Formula & Symmetry & Method & Remark & Atomic volume [Å³/atom] \\
\hline
Cr1 Mo1 O6 & #6 & LDA+U & doubtful: it relaxed to a cell whose proportions differ from the given one's by over 8% & 13.5 \\